DFT results

Bi2Cu7S7 (space group P3m1) by DFT (r2SCAN) → total magnetic moment per atom 0.00 μB per atom